DFT results

formula & symmetry & system & functional & remark & result \\
\hline
BIn2Ir2 & Immm, no. 71 & at 4.5 GPa & r2SCAN+SOC & - & DOS near EF (about ±0.2 eV) 0.302 states/eV per atom \\
AgAu2PSe4 & I222, no. 23 & at 1.5 GPa & SOGGA & - & minimum optical phonon frequency ω_min at the Γ point (imaginary modes negative) -45.63 cm^-1 \\
C2F6S & P21/m, no. 11 & at 1 GPa & rVV10 & without LO-TO splitting & top zone-centre optical mode 1745 cm^-1 \\
Al2PSb & P3m1 & +1.5% uniaxial strain along [11-20] & TM & - & strain energy 1.579 meV atom⁻¹; uniaxial stress σ (positive in tension) 1.385 GPa \\
InS2Tl & R3m, no. 160 & - & MGGAC & - & electron band mass 0.33 mₑ \\
InLiSSe & I212121, no. 24 & -3% uniaxial strain along [100] & DFT-r2SCAN & - & strain energy 1.615 meV atom⁻¹; uniaxial stress σ (positive in tension) -0.673 GPa \\
BiBr2S2Sb & P-1, no. 2 & - & DFT (LDA) & doubtful: it includes the strain energy of another functional's geometry & E_f -0.7 eV/atom \\
rock-salt ZrN & Fm-3m & -2.4% uniaxial strain along [001] & DFT-r2SCAN & - & (ρλ)_ab 6.780 10⁻¹⁶ Ω m²; bulk resistivity × MFP, c direction 6.399 10⁻¹⁶ Ω m²; strain energy 12.54 meV atom⁻¹; uniaxial stress σ (positive in tension) -14.32 GPa \\
MgScNO & P4/mmm & at 2.5 GPa & DFT-r2SCAN & - & lattice parameter along the a axis 3.102 angstrom; unit-cell parameter c 4.352 angstrom; ρ_calc 3.937 g/cm³; mean nearest-neighbour distance 2.176 angstrom; shortest Mg–neighbor distance in the first coordination shell 2.176 angstrom; maximum distance from Mg to its first-shell neighbors 2.193 angstrom \\
As2AuCs4Cu & C2/m, no. 12 & -1.5% uniaxial strain along [100] & PET-MAD-S 1.6 (machine-learned potential) & - & cell volume per atom 36 Å³ per atom \\
NiPd2Sc3 & P4/mmm, no. 123 & -1% uniaxial strain along [110] & DFT-PBEsol & - & DOS near EF (about ±0.2 eV) 0.626 states/eV per atom; strain energy 0.494 meV atom⁻¹; uniaxial stress σ (positive in tension) -1.182 GPa \\
B2PdPt3 & Pm, no. 6 & - & DFT-PBEsol & - & DOS near EF (about ±0.4 eV) 0.272 states/eV per atom; largest normal-mode wavenumber at the simulation cell's Brillouin-zone center 671.2 cm^-1; ΔE_mix vs. Pnnm Pd2B and Pnnm Pt2B -13.27 meV atom⁻¹ \\